Calculated properties

PBE run on Ag2PdO2 (Immm), neutral Pd vacancy, 35-atom supercell, elemental reference states finished: E_form = 1.18 eV
PET-OMat-S (machine-learned potential) run on Si7C (P-43m), neutral H at an interstitial site, Si-rich environment, 32 atoms per supercell finished: E_form = 0.24 eV
MACE-MPA-0 (machine-learned potential) run on BiSbO4 (Cmmm), neutral O vacancy (3-fold site), 24-atom cell, from the pure elements finished: E_form = 2.01 eV
PET-OMAD-S (machine-learned potential) run on Nb3Ag (P2/m), neutral Ag vacancy, Nb-rich environment, 32 atoms per supercell finished: E_form = 2.29 eV